Calculated properties

the reaction Ta(CH3O)3(NH)* → Ta(CH3OH)(CH3O)2N* on N-terminated ε-TaN(10-11)
functional: rev-vdW-DF2
remark: this method missed its lab check
activation energy from the adsorbed reactant: 1.22 eV

Pt₇Cu intermetallic (#225)
functional: LAK
remark: not checked against measurements
Fermi surface area (both spin channels included): 59.7 Å⁻²
⟨vF⟩: 5.63 ×10⁵ m/s
electronic density of states at the Fermi energy, N(EF): 1.23 states/(eV atom)

reactant complex (RC) for the ligand-exchange reaction MoO₂F₂ + Zn(C₂H₅)₂ → MoO₂(C₂H₅)F + Zn(C₂H₅)F in the gas phase, singlet state
functional: PW6B95-D3(BJ)//ωB97X-D3(BJ)
remark: not checked against measurements
H_rel (298 K, separated reactants as zero): -20.7 kJ mol⁻¹

amorphous InGaZnO4 with 6.9 OH per nm², Ga atom (bonded to 3 C, and to O of the surface) of intact adsorbed GaMe3, coverage 0.86 per nm²
functional: r²SCAN+rVV10
remark: one small patch, and a learned potential made the glass; the surface is metastable, as it has a lower form; at best metastable, as a reacted form is lower
shortest Ga–C bond length: 1.97 Å
max. Ga-C bond distance: 2.00 Å
gallium–oxygen bond distance to the surface: 2.06 Å
height z (z = 0 at the top heavy atom of the adsorbate-free surface): 1.7 Å

aqueous cleavage of the Si-O bond of SiF3-OB(OH)3⁻ (a cluster model of borosilicate glass) by water (helped by H3PO4), extra explicit waters: 3, etchant: 1 M, mechanism: associative
functional: LC-ωPBE-D3(BJ)/SMD//B3LYP-D4
remark: this method missed its lab check
ΔG(separated reactants → adduct IM3) at 25 °C: -1.1 kJ mol⁻¹
G(TS4) − G(separated reactants) for Si–O bond formation at 25 °C: 24.8 kJ mol⁻¹
free energy of the adduct INT4 relative to the isolated reactants at 25 °C: -3.4 kJ mol⁻¹
ΔG(TS5, Si-O breaking) at 25 °C relative to separated reactants: 21.1 kJ mol⁻¹
free energy of the product complex with respect to the isolated reactants at 25 °C: -9.3 kJ mol⁻¹

bixbyite yttrium sesquioxide, V_{O}, charge -1, spin 1/2, about C1 symmetry, nucleus: O with 4 Y at 2.21 to 2.33 Å, 2.33 Å from the atom with the most spin
functional: PBEsol on HSE06 geometries
isotropic ¹⁷O hyperfine constant A_iso: -3.18 MHz
oxygen-17 anisotropic hyperfine constant b, defined by A∥ = a + 2b: -2.30 MHz
¹⁷O NQCC: -1.03 MHz
Voronoi spin population of the atom: 0.046 electrons

gas-phase oxidative addition Rh(EtCp) + SiH2Cl2 → Rh(SiH2Cl)(EtCp)Cl
functional: ωB97X-D3(BJ)
singlet TS entropy with respect to the isolated reactants (step 2 of 2, 298 K, 1 bar): -205.7 J/(mol K)
zero-point correction to the barrier measured from the separated reactants for step 2 of 2 on the singlet pathway: 4.3 kJ mol⁻¹

α-aluminum(III) oxide, Feᵢ, direction-averaged, q = +2, n_def = 1e20 cm⁻³, carrier-phonon scattering not included
functional: PBEsol (partly with r²SCAN force constants) + T-matrix and Boltzmann transport
remark: the same calculation in r2SCAN missed its lab check on dopants that give free carriers; the defect's scattering is probably a little low
κ_lat(200 K): 48.5 W m-1 K-1
κ_lat(400 K): 21.2 W m-1 K-1
κ_lat(600 K): 14.2 W m-1 K-1

substitutional N at the O site in a-InGaZnO with In:Ga:Zn = 10:1:1, O site, host d(O–In) = 2.15, 2.15, 2.21, 2.21 Å, EF = E_CBM, μ = ½E(N₂) and ½E(O₂)
functional: r2SCAN
remark: a learned potential made the glass; not checked against measurements, and a related check on crystals missed; a single hole may be bound too weakly; one site in one model
E_form, charge state 0: 4.86 eV

CH₃CO(ads) on Ru(101̄5)
functional: RPBE//rev-vdW-DF2
remark: the same calculation in rev-vdW-DF2 missed its lab check
energy of formation from CH₄(g), H₂O(g) and H₂(g): 2.12 eV

peroxide defect formed by hole self-trapping (charge state +2) in amorphous In-Ga-Zn-O (In:Ga:Zn = 3:1:1), within a few Å of an O site at EV, initially d(O–Zn) = 1.88, 1.97 Å and d(O–In) = 2.09 Å
functional: DD-PBE0
remark: a learned potential made the glass; not checked against measurements, and a related check on crystals missed; one site in one model
(2+/0) level's depth below the conduction band minimum: 1.95 eV
(2+/0) level relative to the valence band maximum: 1.13 eV

Rh (Fm-3m), free-standing 0.76 nm thick (100) film, 4 atomic layers, with 6.9 O atoms/nm² adsorbed in an ordered layer on the top face, 300 K, current along [011]
functional: PBEsol on rescaled r²SCAN geometries
remark: not checked against measurements
ballistic electrical conductance per unit transverse length: 13.3 G₀/nm
Sharvin conductance per unit area: 1.36 ×10¹⁵ S/m²
ballistic conductance per unit area relative to bulk: 0.586
relative conductivity σ/σ_bulk (constant-τ approximation, same τ for both): 0.350

MoO(HCl)NCl3 adsorbed on Mo/N-terminated β-Mo2N(001)
functional: optB88-vdW//rev-vdW-DF2
remark: the same calculation in rev-vdW-DF2 missed its lab check; some starts fell apart, so it may be short-lived
formation energy E_f with respect to solid molybdenum and gaseous HCl, NH₃, H₂O and H₂: -5.91 eV

gas-phase reaction HfCpCl3 + SiH(OSiH3)3 → HfHCl3 + Si(OSiH3)3(cyclo[CHCHCHCHCH]), second reactant: a molecular model of a hydride; surface modeled: silica
functional: r²SCAN-D4//ωB97X-D3(BJ)
remark: not checked against measurements
enthalpy of reaction at 298 K: 174.7 kJ mol⁻¹

gaseous O3⁻, doublet, anion of: ozone
functional: ωB97X-D3(BJ)
least positive Hirshfeld charge at a single O center: -0.47 e
Hirshfeld charge of the most positive oxygen atom: -0.06 e
lowest Hirshfeld spin population on a single O atom: 0.30
highest Hirshfeld-partitioned spin population at a single O center: 0.41

amorphous oxide with a metal composition of In:Ga:Zn = 1:2:1, O atom (bonded to 1 In and 2 Ga; 3.25 Å from the defect) (the lower in coupling of 2 such) at an O vacancy (charge +2; the missing O was bonded to 2 In and 1 Ga; nearest metals Ga at 2.0 Å, In at 2.0 Å, In at 2.9 Å, In at 3.4 Å and Ga at 3.5 Å)
functional: r2SCAN
remark: such values missed their lab check; a learned potential made the glass; includes a lasting rearrangement of the glass
¹⁷O quadrupole coupling constant (C_Q): 5.82 MHz
ηQ: 0.45

amorphous HfO2 with 6.7 F per nm², reaction Hf(C2H5)2* + 2 F* → Hf vacancy + HfF2(C2H5)2(g) at a top Hf atom (originally bonded to 5 F and 1 O), 1.19 nm² cell
functional: r²SCAN+rVV10
remark: not checked against measurements; a state may be metastable; one patch of a glass that a learned potential made; the surface is metastable, as it has a lower form
energy cost of releasing the etch product from the surface into the gas phase: 4.10 eV

the aqueous cleavage of the Ge-Cl bond of Ge(OH)3-Cl by F⁻, 3 further explicit waters, etchant at 1 mol/L, associative path
functional: ωB97M-V/SMD//B3LYP-D4
remark: this method missed its lab check
electronic energy of the entrance-channel complex relative to the separated-reactant asymptote: -63.5 kJ mol⁻¹
electronic energy ΔE of the first TS (formation of the germanium-fluorine bond) with the isolated reactants as zero: -53.9 kJ mol⁻¹
Eel(adduct intermediate) − Eel(separated reactants): -94.1 kJ mol⁻¹
electronic energy of the second transition state (Ge–Cl bond breaking) with respect to the isolated reactants: -84.2 kJ mol⁻¹
electronic energy of the product complex relative to the isolated reactants: -94.7 kJ mol⁻¹

amorphous oxide with a metal composition of In:Ga:Zn = 1:3:2, O atom (bonded to 2 Ga and 1 Zn; 2.58 Å from the defect) at an O vacancy holding one H (charge -1; as H on metal; the missing O was bonded to 2 In, 1 Ga and 1 Zn; nearest metals Ga at 1.8 Å, In at 1.9 Å, Zn at 2.6 Å, In at 3.0 Å and Ga at 3.6 Å)
functional: HSE06 on r²SCAN geometries
remark: such values missed their lab check; a learned potential made the glass; it may ionize in a larger cell; metals trap two of the electrons, and in HSE06 such forms are almost never as stable as charge +1
¹⁷O quadrupole coupling constant (C_Q): 4.76 MHz

Si(100)-(2×1), with one H on each dimer atom, Cl atom (in Cl2Si; bonded to Si; one of 2 alike) of reacted SiCl2 (inserted into a surface Si-Si bond), coverage 0.85 per nm²
functional: HSE06 ΔSCF on r²SCAN+rVV10 geometries
remark: not checked against measurements; other products may be lower
Cl 2p3/2 binding energy shift relative to Cl bonded to Si in gas-phase SiCl₂: -2.21 eV

the reaction CCHCHCHCHC* → CHCHCHC* + CHC* on Si-terminated C54-TiSi2(111)
functional: rev-vdW-DF2
remark: this method missed its lab check; the barrier may be far too high, as the path may not begin at the reactant's lowest pose
activation energy from the adsorbed reactant: 1.10 eV

single antimony atom on free-standing graphene with a V2(555-777) defect, adsorbed state, 70-atom supercell of the sheet
functional: r²SCAN+rVV10
work function on the side with the atom: 4.53 eV

Si dangling bond (backed by two N and one O) with Sb in place of the Si near the interface of SiO2 on Si3N4, 0.7 angstroms inside the Si₃N₄ (amorphous) from interface 2
functional: HSE06
remark: one site in one model
net spin magnetic moment in charge state -2: 0.00 Bohr magnetons
closest-neighbor bond length of the Sb atom, to N, charge state -2: 1.973 Å
partial charge of the antimony atom from intrinsic atomic orbitals, charge state -2: 0.70 e

Pbca Hf₀.₅Zr₀.₅O₂ with 12.5% Nb on the cation sublattice and 3.12% of the cation sites left vacant for charge compensation, σ = 0, single SQS configuration, Zr₁₄Hf₁₃Nb₄O₆₄
functional: r2SCAN
remark: not checked against measurements
total energy relative to the ferroelectric orthorhombic phase (Pca21): -7.2 meV per formula unit